Computed values

1. Ge(100)-(2×1), with one SH and one H on each dimer, and every SH on the same side of the row, etch step (*Ge)2(*GeH)Ge(SH) + HCl(g) → (*Ge)(*GeH)GeCl(SH) + *GeH (HCl breaking the Ge-Ge back bond), at a site where one Ge atom starts bonded to S at 2.26, Ge at 2.45, Ge at 2.46, Ge at 2.50 Å, 1.28 nm² cell: r²SCAN+rVV10 Ge-Cl distance at the transition state (a bond that the reaction forms) 3.12 Å, Ge-H distance at the transition state (a bond that the reaction forms) 1.74 Å, Cl-H distance at the transition state (a bond that the reaction breaks) 1.92 Å, Ge-Ge distance at the transition state (a bond that the reaction breaks) 2.88 Å, lower bound on the transition state's imaginary frequency 411 cm-1
2. α-Al2O3(0001) slab with a fluorinated surface holding 10.2 F per nm², reaction Al(N2H4)* + 3 F* → Al vacancy + AlF3(N2H4)(g) at a top Al atom (originally bonded to 3 F and 3 O), 1.37 nm² cell of a rebuilt version of the surface: RPBE//r²SCAN+rVV10 (remark: not checked against measurements; the surface has many rebuilt forms, and lower ones may exist) desorption energy of the etch product 3.04 eV
3. a-InZnO (In:Zn = 5:1), O atom (neighbours Zn at 1.99 Å (which has 4 O), In at 2.11 Å (6 O), In at 2.12 Å (5 O); 3.23 Å from the defect) at an O vacancy (charge 0; the missing O was bonded to 3 In and 1 Zn; nearest metals In at 2.0 Å, In at 2.2 Å, In at 2.5 Å, Zn at 3.3 Å and In at 3.5 Å), spectral broadening 1 eV, measured ZnO peak used as the energy calibration standard: r²SCAN with half a core hole (remark: such values missed their lab check; a learned potential made the glass; it may ionize in a larger cell) onset of the O K-edge absorption (where the cross-section reaches 0.25 Mb) 531.00 eV, centroid of the O K-edge absorption (over 528 to 548 eV) 538.36 eV, peak energy of the O K-edge absorption (1st of 4 peaks) 533.0 eV, peak energy of the O K-edge absorption (2nd of 4 peaks) 538.3 eV, peak energy of the O K-edge absorption (3rd of 4 peaks) 542.3 eV, peak energy of the O K-edge absorption (4th of 4 peaks) 544.4 eV
4. cubic molybdenum (Im-3m, No. 229), W_Mo-N_i pair, supercell of 108 sites, pair distance 4.85 Å, 1 shared host neighbour, N with 6 neighbouring Mo: r2SCAN (remark: not checked against measurements) binding energy (positive if they attract) 0.015 eV
5. cubic boron nitride, nitrogen-site vacancy adjacent to beryllium replacing boron, charge -1, spin 1/2, about Cs symmetry, nucleus: B with 3 N at 1.54 to 1.62 Å, 2.67 Å from the atom with the most spin, mean of 2 alike: PBEsol on HSE06 geometries isotropic ¹¹B hyperfine coupling a 68.9 MHz, axial ¹¹B hyperfine coupling b (A∥ = a + 2b) 7.05 MHz, quadrupole coupling eQVzz/h of ¹¹B -0.52 MHz, net spin on the atom (in its Voronoi cell) 0.105 electrons
6. NH2/NH3-terminated GaN(0001) (3:1, one ligand on every top Ga) after HCl adsorption at 5.7 nm⁻², removal of one surface atom as NH3(g), surface unit cell of 1.05 nm²: HSE06//r²SCAN+rVV10 (remark: not checked against measurements; a rebuilt layer, which a real surface needn't reach; an upper bound; the polar slab has an unscreened field) removal energy (at the easiest site found, with any ligands taken from the surface) 1.45 eV
7. monoclinic HfO2 (P21/c), W on Hf's site next to a vacancy of Hf, charge -1, spin 1/2, about C1 symmetry, nucleus: O with 2 Hf at 2.11 to 2.22 Å, with the most spin: r²SCAN on HSE06 geometries (remark: this charge is never the stable one) quadrupole coupling eQVzz/h of ¹⁷O -14.5 MHz, net spin on the atom (in its Voronoi cell) 0.852 electrons
8. α-cristobalite SiO2(101) with 4.9 single silanols per nm², band of the Si-O stretch of O bonded to Hf and Si (mixed with the Hf-O stretch of O bonded to Hf and Si; one mode per cell) at the reacting site after the step O-HfCl3* + H2O2 → O-HfCl2(OOH)* + HCl (earlier: HfCl4 binds at O-H and loses Cl as HCl), 1.6 nm² cell: PBEsol (remark: not checked against measurements; the product may have lower forms) infrared intensity (per cell, field normal to the surface) 300 km/mol
9. clean Al(111) surface, Cl atom (bonded to W) of intact adsorbed WCl5, coverage 0.91 × 10¹⁴ cm⁻²: RPBE ΔSCF on r²SCAN+rVV10 geometries (remark: its lab check passed, but had no case like this; may be in another magnetic state; a charge-transfer final state, so the main line may lie higher) core-level Cl 2p3/2 binding energy (from the Fermi level, calibrated to one measured line) 197.29 eV
10. H–Si bond cleavage in adsorbed SiH on Rh(100), leaving H* and Si*: RPBE//rev-vdW-DF2 (remark: not checked against measurements) reaction energy (each species adsorbed separately) -0.12 eV
11. YAl3N4 (Cm), Pd on Y's site, an ordered alloy: HSE06 distance from the Pd atom to its nearest neighbour, N (charge +3) 1.81 Å, displacement of the Pd atom from the lattice site (charge +3) 0.65 Å, distance from the Pd atom to its nearest neighbour, N (charge +1) 1.97 Å, displacement of the Pd atom from the lattice site (charge +1) 0.12 Å, distance from the Pd atom to its nearest neighbour, N (charge 0) 2.05 Å, displacement of the Pd atom from the lattice site (charge 0) 0.07 Å
12. ordered Hf0.5Zr0.5O2 (Pc, No. 7), silicon replacing hafnium adjacent to silicon replacing hafnium, polar orthorhombic phase, Hf and Zr in alternate (001) planes, charge +1, spin 1/2, about C1 symmetry, nucleus: Si with 4 O at 1.64 to 1.67 Å, part of the defect, 2.88 Å from the atom with the most spin: PBEsol on HSE06 geometries (remark: a lower, rearranged state exists; the isotropic part lacks core polarization) isotropic ²⁹Si hyperfine coupling a 3.43 MHz, axial ²⁹Si hyperfine coupling b (A∥ = a + 2b) -0.37 MHz
13. the reaction Al(dmap)(CH3)* → Al(CH3)* + dmap* on Al/Cu-terminated η2-CuAl(001) (axes b < c < a), dmap: 1-dimethylamino-2-propoxide: RPBE//rev-vdW-DF2 (remark: DFT didn't follow the whole path) activation barrier from the adsorbed reactant 0.87 eV
14. clean (-111)-oriented monoclinic ZrO2 surface, surface Zr atom (bonded to 6 O and H; 0.9 Å below the adsorbate-free surface's top heavy atom) beside intact adsorbed SiH2(NEt2)2, coverage 0.75 × 10¹⁴ cm⁻²: r²SCAN on r²SCAN+rVV10 geometries Bader charge of Zr (ground state) 2.60 e, Bader charge of Zr (with the core hole, counting its charge) 2.64 e
15. orthorhombic disilicon dinitride oxide (Cmc2_1, No. 36), nitrogen-on-oxygen antisite defect adjacent to a nitrogen-on-oxygen antisite defect, charge +2, atom: O with 2 Si at 1.63 Å, 3.3 Å from the defect: r²SCAN ΔSCF (remark: such values missed their lab check) core-level O 1s binding-energy shift (relative to the perfect crystal) 1.14 eV, initial-state part of the O 1s shift (relative to the perfect crystal) 1.20 eV, final-state (screening) part of the O 1s shift (relative to the perfect crystal) -0.06 eV
16. CaMgSi2O6 glass, reaction Ca-O + HF → Ca-F + H-O of one molecule with one Ca-O bond, average of 2 typical bonds: PBE0-D3(BJ) on r²SCAN+rVV10 geometries (remark: barely checked against measurements; a learned potential made the glass; probably about 0.2 eV too low, to judge by coupled cluster on molecules; the search is unsure in glasses with a metal; many such bonds gave no path; the molecule may have easier ways to react; at some sites the attacked bond doesn't fully break) transition-state energy (relative to the free gas and the empty glass) 0.28 eV
17. MgZnO2 (Pmc21), Cr on Mg's site, an ordered alloy, with the pure elements as reservoirs: r²SCAN with HSE06 band edges (remark: not checked against measurements) formation energy with Fermi level in mid gap 1.39 eV, most stable charge with Fermi level in mid gap 2 e
18. wurtzite AlN (P63mc), Mg on Al's site next to a vacancy of Al, charge 0, spin 1, about Cs symmetry, nucleus: Al with 4 N at 1.87 to 1.88 Å, 3.81 Å from the atom with the most spin, mean of 2 alike: HSE06 (remark: the ground state is unsure; may be spin-contaminated; the isotropic part lacks core polarization) principal ²⁷Al hyperfine value (smallest in size) -12.8 MHz, principal ²⁷Al hyperfine value (middle in size) -14.4 MHz, principal ²⁷Al hyperfine value (largest in size) -15.2 MHz
19. La2Hf2O7 glass, reaction La-O + NH3 → La-NH2 + H-O of one molecule with one La-O bond, one representative site: d(La–O) = 2.55 Å, attacked La neighbors 8 O, leaving O neighbors 1 Hf + 3 La, ∠La–O–X = 90°, 102°, 103° from this bond: r²SCAN+rVV10 (remark: a learned potential made the glass; other bonds change too; the energy may include a settling of the glass; a higher saddle may lie on the way) zero-point correction to the transition-state energy (relative to the free gas and the empty glass) 0.03 eV
20. reaction Ti(CH3CH(CH3)O)* → Ti(CH3CH(CH2)O)* + H* on Si/Ti-terminated Ti5Si3(0001): rev-vdW-DF2 (remark: this method puts whole depositions too far uphill; the program warned about an electronic state) reaction energy (each species adsorbed separately) -1.53 eV
21. reactant complex of the gas-phase ligand exchange MgCp2 + AlCl3 → MgCpCl + AlCpCl2, spin multiplicity 1: PW6B95-D3(BJ)//ωB97X-D3(BJ) (remark: not checked against measurements) enthalpy at 298 K relative to the separated reactants -83.1 kJ/mol
22. a-InZnO (In:Zn = 1:5), Zn atom (bonded to 3 O; to 4 O without the defect; 1.90 Å from the defect) at an O vacancy (charge 0; the missing O was bonded to 1 In and 3 Zn; nearest metals Zn at 1.7 Å, Zn at 1.9 Å, Zn at 2.0 Å, In at 2.6 Å and Zn at 3.1 Å): r2SCAN (remark: not checked against measurements; a learned potential made the glass; it may ionize in a larger cell; with the core hole its sign may differ) initial-state Zn 1s binding-energy shift (relative to its element's mean in the defect-free film) 0.56 eV, initial-state Zn 1s binding-energy shift (relative to the same atom without the defect) 0.33 eV
23. gas-phase protolysis Pt(CH3)3Cp + CH3SH → Pt(CH3S)(CH3)2Cp + CH4: PBE0-D3(BJ)//ωB97X-D3(BJ) (remark: the same calculation in ωB97M-V missed its lab check on transition metals' reaction enthalpies) reaction enthalpy at 298 K -72.5 kJ/mol
24. H at the Σ7 (321)[-111] symmetric tilt grain boundary in bcc W, interstitial, 2.66 solute atoms per nm²: PBEsol + Landauer transport (remark: the same calculation in r2SCAN missed its lab check on pure metals' clean boundaries; may not be converged) specific resistance added to the clean boundary's -0.020 fΩ m², specific resistance 1.09 fΩ m², mean electron reflection probability 49.8 %, Landauer conductance per area 0.4585 ×10¹⁵ S/m²